crystal & symmetry & system & theory & remark & result \\
\hline
a-InGaZnO$_{4}$ (low density, 5.24 g/cc) & - & Ga atom (bonded to 4 O at 1.81 to 1.89 Å) (the higher in coupling of 2 such), defect-free, quenched sample 2 & r2SCAN with semicore states & such values missed their lab check; a learned potential made the glass & quadrupole coupling C_Q of ⁷¹Ga 16.8 MHz \\
monoclinic hafnium(IV) oxide & P2$_{1}$/c & Fe substitutional on Hf, charge -1, 5 unpaired electrons, no free-carrier scattering, 1e20 defects/cm³ & HSE06 (partly with r2SCAN force constants) + T-matrix and Boltzmann transport & the same calculation in r2SCAN missed its lab check on dopants that give free carriers; leaves out scattering by the defect's spin or reorientation; the host's anharmonic force constants fit less well than usual & mean phonon-defect scattering rate from the mass change alone (1.5 THz) 0.49 ns⁻¹; mean phonon-defect scattering rate from the mass change alone (2 THz) 1.6 ns⁻¹; mean phonon-defect scattering rate from the mass change alone (3 THz) 9.8 ns⁻¹; mean phonon-defect scattering rate from the mass change alone (4 THz) 33 ns⁻¹; mean phonon-defect scattering rate from the mass change alone (6 THz) 47 ns⁻¹; mean phonon-defect scattering rate from the mass change alone (8 THz) 31 ns⁻¹ \\
BF$_{3}$ in solid form & - & molecular crystal, space group P-1, 8 formula units per primitive cell & r2SCAN-D4//rev-vdW-DF2 & the same calculation in rev-vdW-DF2 missed its lab check on differences between like compounds & static sublimation energy (no vibrations) 33.5 kJ/mol; sublimation enthalpy at 298 K 28.8 kJ/mol; D4 dispersion part of the static sublimation energy 9.8 kJ/mol \\
TiBr⁺ + Br + 2e⁻ channel in electron ionization of gaseous TiBr$_{2}$ & - & - & r2SCAN-D4//ωB97X-D3(BJ) & not checked against measurements; an electronic state is unsure & thermochemical threshold energy at 0 K 11.40 eV \\